Computed values

Be2Cd2HgTe5 (beryllium cadmium mercury telluride) (R3m, rhombohedral)
functional: PET-OMAD-S (machine-learned potential)
shear modulus (Hill average): 17.37 GPa
Young's modulus (Hill average): 46.22 GPa
elastic constant C11: 65.29 GPa
elastic constant C12: 29.55 GPa
elastic constant C13: 32.67 GPa
elastic constant C33: 95.29 GPa

PdAuPb4 (I422)
functional: PET-OMAD-S (machine-learned potential)
shear modulus (Hill average): 15.25 GPa
Young's modulus (Hill average): 42.40 GPa
highest zone-centre vibration of the computed cell: 133.2 cm⁻¹
Poisson's ratio (Hill average): 0.390
longitudinal speed of sound in a polycrystal: 2.554 km/s
transverse speed of sound in a polycrystal: 1.084 km/s

Al7P3SbAs3 (P1)
functional: PET-OMat-S (machine-learned potential)
shear modulus (Hill average): 40.24 GPa
Young's modulus (Hill average): 101.3 GPa
highest zone-centre vibration of the computed cell: 412.3 cm⁻¹
energy of mixing from Al7P3As4 and Al7P3Sb4 in the C2 structure: 7.277 meV/atom

Y2Sc2AlInN6 (P2/m, monoclinic)
functional: MACE-MPA-0 (machine-learned potential)
shear modulus (Hill average): 108.0 GPa
Young's modulus (Hill average): 270.2 GPa
highest zone-centre vibration of the computed cell: 628.0 cm⁻¹
Poisson's ratio (Hill average): 0.252
longitudinal speed of sound in a polycrystal: 7.694 km/s
transverse speed of sound in a polycrystal: 4.433 km/s

In4P2AsSb (Cm, monoclinic)
functional: PET-OMAD-S (machine-learned potential)
shear modulus (Hill average): 24.83 GPa
Young's modulus (Hill average): 64.64 GPa
Poisson's ratio (Hill average): 0.302
Vickers hardness (empirical estimate): 3.749 GPa
longitudinal speed of sound in a polycrystal: 4.067 km/s
transverse speed of sound in a polycrystal: 2.167 km/s

ZrWO4 (zirconium tungsten oxide) (Pc, monoclinic)
functional: SevenNet-0 (machine-learned potential)
shear modulus (Hill average): 43.56 GPa
Young's modulus (Hill average): 118.4 GPa
highest zone-centre vibration of the computed cell: 568.8 cm⁻¹
Poisson's ratio (Hill average): 0.359
longitudinal speed of sound in a polycrystal: 5.042 km/s
transverse speed of sound in a polycrystal: 2.362 km/s

NaTaO3 (R-3)
functional: MACE-MPA-0+D3(BJ) (machine-learned potential)
shear modulus (Hill average): 44.70 GPa
Young's modulus (Hill average): 114.0 GPa
elastic constant C11: 207.0 GPa
elastic constant C12: 91.41 GPa
elastic constant C13: 30.76 GPa
elastic constant C33: 105.8 GPa

PtPd3Si3Ge (Cc)
functional: PET-OMat-S (machine-learned potential)
shear modulus (Hill average): 55.77 GPa
Young's modulus (Hill average): 148.1 GPa
highest zone-centre vibration of the computed cell: 359.3 cm⁻¹
energy of mixing from PtPd3Si4 and PtPd3Ge4 in the Cmc21 structure: 15.20 meV/atom
Poisson's ratio (Hill average): 0.328
longitudinal speed of sound in a polycrystal: 4.932 km/s

Cd2HfZrO6 (R3)
functional: MACE-MPA-0 (machine-learned potential)
shear modulus (Hill average): 35.25 GPa
Young's modulus (Hill average): 96.91 GPa
highest zone-centre vibration of the computed cell: 643.8 cm⁻¹
energy of mixing from CdZrO3 and CdHfO3 in the R32 structure: 0.075 meV/atom
Poisson's ratio (Hill average): 0.374
longitudinal speed of sound in a polycrystal: 4.960 km/s

Sc2OSSe (P63mc)
functional: SevenNet-0 (machine-learned potential)
shear modulus (Hill average): 33.98 GPa
Young's modulus (Hill average): 90.58 GPa
elastic constant C11: 147.7 GPa
elastic constant C12: 83.80 GPa
elastic constant C13: 52.01 GPa
elastic constant C33: 146.5 GPa

Ca2HfZrS6 (Pmc21)
functional: MACE-MPA-0 (machine-learned potential)
shear modulus (Hill average): 25.79 GPa
Young's modulus (Hill average): 66.57 GPa
highest zone-centre vibration of the computed cell: 344.0 cm⁻¹
energy of mixing from CaZrS3 and CaHfS3 in the Pnma structure: 0.345 meV/atom
Poisson's ratio (Hill average): 0.290
longitudinal speed of sound in a polycrystal: 4.609 km/s

MgZnSn4O10 (magnesium zinc tin oxide) (Amm2, orthorhombic)
functional: MACE-MPA-0 (machine-learned potential)
shear modulus (Hill average): 55.80 GPa
Young's modulus (Hill average): 147.2 GPa
Poisson's ratio (Hill average): 0.320